First-principles data

We ran r2SCAN+rVV10 on a sheet of PbZnO2 in P4mm (2 layers) (remark: doubtful) and found that its electron affinity (EA) is 2.87 eV.

When LuNbS6 in Pm is calculated with SevenNet-l3i5+D3(BJ) (machine-learned potential), the E_f is -1.13 eV/atom.